monoclinic ordered Hg0.75Cd0.25S0.5Te0.5 in No. 8 was studied in TM, where its mean density of states in a window of roughly ±0.4 eV centred on E_F equals 0.087 states/eV per atom.
Within vdW-DF2, substitutional Br on the Cl site (Br(Cl)) (site 2 of 2) in monoclinic Rb4AuICl2 in No. 10 (1 in every 8 substituted) (remark: doubtful: it includes the strain energy of another functional's geometry) is found to have a substitution energy of 0.3 eV.
hexagonal Hf5Si3 in No. 193 was studied in HSE12s, where its mean density of states in a window of roughly ±0.4 eV centred on E_F equals 0.383 states/eV per atom.
Within r2SCAN, substitutional Ti on the Zr site (Ti(Zr)) (11-fold site) in hexagonal Hf2Zr7 in No. 189 (1 in every 21 substituted) is found to have a length of lattice vector a of 8.705 angstrom, a c-axis lattice parameter of 3.142 angstrom, a mean distance between the dopant and its 11 nearest neighbours of 3.105 angstrom and a relative change in volume per atom of -0.840 %.
The (110) surface of tetragonal Hf4CoAg in No. 123 (slab thickness = 8.9 Å) was studied in HSE06, where its mean density of states in a window of roughly ±0.2 eV centred on E_F equals 0.528 states/eV per atom, its degree of spin polarisation around E_F equals -1.76 % and its maximum atom-resolved spin moment equals 1.658 μ_B.
Within MACE-MPA-0 (machine-learned potential), a neutral Zr vacancy (V(Zr)) (6-fold site) in tetragonal Zr3Ge2 in No. 127 (Zr-rich case, periodic cell with 30 atoms) is found to have a defect formation energy of 3.4 eV.
Within PBEsol, a neutral Cd vacancy (V(Cd)) in tetragonal ordered Cd0.25Hg0.25Zn0.5S in No. 82 (periodic cell with 32 atoms) (remark: doubtful: the moment doesn't fit the electron count, so bands are partly filled on this k-mesh) is found to have a calculated largest energy gap near the Fermi level of 1.075 eV and a calculated highest occupied to lowest unoccupied eigenvalue gap of 0.000 eV.
Ti4CoNi3 in Amm2 was studied in HSE06 (remark: doubtful: it includes the strain energy of another functional's geometry), where its enthalpy of formation equals -0.3 eV/atom.